transition-state theory on r²SCAN+rVV10 predicts that the reaction MoCl5 → MoCl4* + Cl* at a full inhibitor layer of methanethiol (bound by MeSH → CH3S* + ½ H2; 7.8 per nm²), less one molecule per cell, on bare Mo(110) surface (1.54 nm² periodic slab, gas held at 10 Pa) (remark: not checked against measurements; each molecule is taken to wait as the bound ion; from a constrained structure, not a true saddle; the inhibitors move aside, over an unknown barrier; with estimated vibrations) has a log10 of the reverse rate constant in s⁻¹ (400 °C) of 11.4.
DFT (r2SCAN) gives the 12 non-hydroxyl O atoms (those within 4 Å of the defect) at interstitial H (charge +1; as a hydroxyl; nearest metals Ga at 2.4 Å, Zn at 2.5 Å, Ga at 2.9 Å, In at 3.0 Å and In at 3.0 Å) in In-Ga-Zn oxide (amorphous, 1:3:2 metal atomic ratio) (remark: not checked against measurements; a learned potential made the glass; without the cell's charged background, about 0.2 eV higher per unit of positive charge) a mean initial-state O 1s binding-energy shift (relative to the same atoms without the defect) of 0.21 eV.
DFT (r2SCAN) predicts that Si on Sc's site in ScSi [Cmcm] has a relaxation volume (96-site supercell) of 0.0 Å³ and a Bader charge of the antisite Si atom of -0.47 e.
r²SCAN+rVV10 gives wurtzite AlN with Lu on 16.7% of the cation sites ((0001) film at -2% biaxial strain, one quasi-random Al40Lu8N48 cell, uniform polarization reversal through the layered hexagonal structure) a mean travel of the anions relative to the cations of 1.240 Å and an effective charge of an anion over its travel of -2.93 e.
HSE06 ΔSCF on r²SCAN geometries gives an O atom (neighbours Zn at 1.85 Å (which has 4 O), In at 2.09 Å (5 O), In at 2.19 Å (4 O), Zn at 2.42 Å (4 O); 2.55 Å from the defect) at an O vacancy holding one H (charge +1; as H on metal; the missing O was bonded to 2 In and 1 Zn; nearest metals In at 1.9 Å, In at 2.2 Å, Zn at 3.0 Å, Ga at 3.2 Å and In at 3.7 Å) in In-Ga-Zn oxide (amorphous, 3:1:1 metal atomic ratio) (remark: not checked against measurements; a learned potential made the glass; includes a lasting rearrangement of the glass; without the cell's charged background, about 0.2 eV higher per unit of positive charge) a core-level O 1s binding-energy shift (relative to its element's mean in the defect-free film) of 0.25 eV.
HISS gives interstitial F in amorphous Ga2O3 (at a site where it rests at charge -1 as a fluoride ion, with F bonded to Ga at 1.96 Å, Ga at 2.24 Å, Fermi level at the conduction band minimum, against ½F2) (remark: a learned potential made the glass; not checked against measurements; one site in one model) a formation energy (charge -1) of -4.80 eV.
CCSD(T)//ωB97X-D3(BJ) predicts that the gas-phase ion-pair formation e⁻ + Bi(SH) → Bi⁺ + SH⁻ + e⁻ (remark: not checked against measurements; an atom's spin-orbit lowering may be too small) has a thermochemical threshold energy at 0 K of 7.18 eV.
RPBE ΔSCF on r²SCAN+rVV10 geometries gives a Pt atom (in C9H15Pt; bonded to 8 C) of the adsorbed product of the step Pt(MeCp)Me3 → C9H15Pt* + H* (Pt(MeCp)Me3 dissociates at a C-H bond of the ring's methyl) on bare Ru(0001) (coverage 0.99 per nm²) (remark: its lab check passed, but had no case like this; its calibration, in a metal, may not carry over; the product may have lower forms; a charge-transfer final state, so the main line may lie higher; less sure for a transition metal in a compound) a core-level Pt 4f7/2 binding energy (from the Fermi level, calibrated to one measured line) of 73.33 eV.
B2GP-PLYP-D3(BJ)//ωB97X-D3(BJ) gives gaseous MeNH2 (name: methylamine) a vertical ionization energy of 9.65 eV and an adiabatic ionization energy of 8.90 eV.
CCSD(T)//ωB97X-D3(BJ) gives the gas-phase ion-pair dissociation e⁻ + MoF2Cl3 → MoFCl3⁺ + F⁻ + e⁻ (remark: not checked against measurements; some of this molecule's thresholds have a large triples correction) a thermochemical threshold energy at 0 K of 9.14 eV.
r²SCAN+rVV10 gives HCOOH adsorbed on Si(100)-(2×1), with one NH2 and one H on each dimer, and every NH2 on the same side of the row (coverage 0.85 per nm², intact) (remark: at best metastable, as a reacted form is lower in r2SCAN+rVV10) a net Bader charge on the adsorbate of -0.09 e and a vacuum level shift on adsorption of 0.14 eV.
ωB97M-V//r²SCAN+rVV10 with a CCSD(T) cluster correction predicts that the reaction SiCl2(g) + Cl* → SiCl3* (insertion in a surface bond) at a surface Si atom on Cl-covered Si(001)-2×1, with one C atom just under the site (2.36 nm² cell) (remark: not checked against measurements) has an adsorption energy before reaction (negative if bound) of -0.31 eV and a reaction energy (from the separated reactants to the product) of -1.30 eV.
r²SCAN+rVV10 gives the reaction Zr* + F* + HCl(g) → ZrCl* + HF(g) at a top Zr atom (originally bonded to 6 F) on β-ZrF4 (-111) facet (1.80 nm² supercell) (remark: not checked against measurements) a reaction energy of the ligand's uptake of 0.27 eV.
DFT (r2SCAN) gives Fe substituting for In in c-In2O3 (minimum-energy configuration at every charge state) (remark: its two charges lie on unlike sites or axes; not checked against measurements) a transition level above valence band (+2/+1) of 0.35 eV, a pressure coefficient of the transition level's height above the valence band (+2/+1) of 9 meV/GPa and a pressure coefficient of the transition level's depth below the conduction band (+2/+1) of 25 meV/GPa.
DFT (r2SCAN) gives an In atom (bonded to 6 O; 3.92 Å from the defect) at interstitial H (charge +1; as a hydroxyl; nearest metals In at 2.6 Å, In at 2.7 Å, In at 2.8 Å, Ga at 2.9 Å and In at 3.5 Å) in amorphous In-Ga mixed oxide with a molar In-to-Ga ratio of 3:1 (remark: such values missed their lab check, which had only other elements; a learned potential made the glass; the sign means little, as η is near 1) a quadrupole coupling C_Q of ¹¹⁵In of 166 MHz and a field-gradient asymmetry η of 0.90.
r²SCAN+rVV10//rev-vdW-DF2 gives the reaction cyclo[CH2CH2CH2CHCHCH]* → chd* + H* on Si-terminated C49-TiSi2(021) (axes a < c < b) (chd: 1,3-cyclohexadiene) (remark: not checked against measurements; the surface itself rearranges) a reaction energy (each species adsorbed separately) of 0.13 eV.
HSE06+rVV10 on r²SCAN+rVV10 geometries gives one Ga atom on freestanding single-layer h-BN with an isolated N monovacancy (remark: the same calculation in r2SCAN+rVV10 missed its lab check) a binding energy (at its deepest site, against the free atom, positive if bound) of 2.12 eV, an energy relative to the free atom (at the transition state for passing through) of 1.44 eV, an energy relative to an adatom on the pristine sheet (at its deepest site) of -1.81 eV and an energy relative to an adatom on the pristine sheet (at the transition state for passing through) of 1.74 eV.
binary-encounter-Bethe (BEB) theory on Hartree-Fock orbitals with an ωB97M-V threshold predicts that gaseous PtO2 (name: platinum dioxide) (remark: not checked against measurements; its ionization threshold is unsure; Hartree-Fock's electronic state may differ from DFT's) has an electron-impact ionization rate coefficient (Maxwellian electrons, kT = 2 eV) of 6e-17 m³/s, an electron-impact ionization rate coefficient (Maxwellian electrons, kT = 3 eV) of 6.7e-16 m³/s, an electron-impact ionization rate coefficient (Maxwellian electrons, kT = 5 eV) of 5.7e-15 m³/s and an electron-impact ionization rate coefficient (Maxwellian electrons, kT = 10 eV) of 3.7e-14 m³/s.
RPBE//r²SCAN+rVV10 predicts that the etch step CF3I(g) → CF3 (on 1 O and 1 Ti) + I (on 1 Ti) (CF3I breaking its C-I bond) on clean rutile TiO2(110) surface (1.15 nm² supercell) (remark: not checked against measurements; sensitive to the slab's thickness) has an adsorption energy before reaction (negative if bound) of 0.18 eV and a reaction energy (from the separated reactants to the product) of -0.57 eV.
CCSD(T)//ωB97X-D3(BJ) gives gaseous CH2OH (name: hydroxymethyl radical) (remark: not checked against measurements; the ion is at best metastable) an anion vertical detachment energy of 0.62 eV.
DFT (r2SCAN) predicts that an In atom (neighbours O at 2.07, 2.08, 2.12, 2.18 and 2.30 Å; nearest metal Zn at 3.04 Å) in amorphous In-Zn mixed oxide with a molar In-to-Zn ratio of 1:1 (melt-quench model no. 4, without defects) (remark: not checked against measurements; a learned potential made the glass) has an initial-state In 1s binding-energy shift (relative to its element's mean in the defect-free film) of 0.04 eV.
PBE0-D3(BJ) gives the gas-phase reaction BiH2(vinyl) → BiH2 + vinyl (remark: not checked against measurements) a bond dissociation enthalpy at 298 K of 229.6 kJ/mol and a reaction entropy at 298 K and 1 bar of 161 J/(mol K).
DFT (r2SCAN) predicts that an In atom (with a share of the trapped electrons; neighbours O at 2.02, 2.11, 2.12 and 2.19 Å; nearest metal Zn at 2.96 Å; 2.21 Å from the defect) at an O vacancy holding one H (charge -1; as H on metal; the missing O was bonded to 3 In and 1 Ga; nearest metals Ga at 1.6 Å, In at 2.2 Å, In at 2.4 Å, In at 2.5 Å and Ga at 3.4 Å) in In-Ga-Zn oxide (amorphous, 2:1:2 metal atomic ratio) (remark: such values missed their lab check, which had only other elements; a learned potential made the glass; the structure isn't a minimum in HSE06; it may ionize in a larger cell; metals trap two of the electrons, and in HSE06 such forms are almost never as stable as charge +1; the sign means little, as η is near 1) has a quadrupole coupling C_Q of ¹¹⁵In of -257 MHz and a field-gradient asymmetry η of 0.92.
ωB97X-D3(BJ) predicts that gaseous SOF (name: fluorooxosulfur) has a S-O distance of 1.450 Å, a S-F distance of 1.605 Å and a F-S-O angle of 108 degrees.
r²SCAN+rVV10 predicts that one Pd atom on free-standing monolayer 1H-MoS2 with O in place of one S of the upper face (at the transition state for passing through) (remark: the spin state depends on the k-mesh; the top is a crossing of two electronic states) has a Hirshfeld moment of Pd of 0.15 μB and a net spin moment of 0 μB.
DFT (r2SCAN) gives the 180° domain wall on the (31-40) plane in wurtzite GaN (IDB* inversion domain boundary, kinks every 3½ unit cells, wall step by motion of these kinks, biaxial strain of +2% normal to the c axis) (remark: not checked against measurements) a wall energy of 317.6 mJ/m², a barrier for the whole wall to move one step of 132.2 mJ/m² and a change in polarization across the wall of 252.7 μC/cm².
DFT (r2SCAN) predicts that wurtzite Al0.67Sc0.33N alloyed with B at 16.7% of the cation sites ((0001)-oriented film at -3% biaxial strain, single Al24Sc16B8N48 special quasirandom structure, monodomain) (remark: the same calculation in r2SCAN+rVV10 missed its lab check) has a piezoelectric constant d33,f of a clamped film (along its normal) of 4.49 pm/V.
LC-ωPBE-D3(BJ)/SMD//B3LYP-D4 with no outer waters gives the aqueous conversion of [Sn(OH)(H2O)3]⁺ (distorted seesaw, singlet) to [Sn(OH)(H2O)2]⁺ (trigonal pyramidal, singlet) (any H2O consumed or released counted as liquid water) (remark: not checked against measurements) a standard Gibbs energy change at 25 °C of -2.4 kJ/mol.
HISS predicts that an O vacancy in amorphous InGaZnO4 of low density (4.75 g/cm³) (remark: a learned potential made the glass; leaves out levels buried in the valence band) has a standard deviation over sites of the filled Kohn-Sham defect level (charge 0) of 0.49 eV.
HISS predicts that Si substituting for N in w-AlN (net magnetization 0 μB (q = +5), 1 μB (q = +4), metastable geometry for q = +4) (remark: the same atoms are lower as another defect; it has rearranged away from the named sites; one charge is never the lowest (negative U); an unsure charge correction; such values missed their lab check) has a relaxation energy (charge +5, from the geometry of charge +4) of 2.31 eV and a relaxation energy (charge +4, from the geometry of charge +5) of 1.60 eV.
r²SCAN on HSE06 geometries predicts that a vacant O site paired with B substituting for Si in α-quartz SiO2 (charge 0, spin 1/2, about C1 symmetry, nucleus: O with 2 Si at 1.61 to 1.62 Å, 1.62 Å from the atom with the most spin, the higher in isotropic coupling's size of 2 such) (remark: in a test radical the isotropic part was over 25% off the all-electron value) has an isotropic ¹⁷O hyperfine coupling a of -95.4 MHz and an axial ¹⁷O hyperfine coupling b (A∥ = a + 2b) of -8.24 MHz.
HSE06 on r²SCAN geometries gives an O atom (bonded to 1 In and 3 Zn at 1.94 to 2.40 Å) in amorphous In-Zn mixed oxide with a molar In-to-Zn ratio of 1:3 (melt-quench model no. 1, without defects) (remark: such values missed their lab check; a learned potential made the glass) a quadrupole coupling C_Q of ¹⁷O of 5.40 MHz.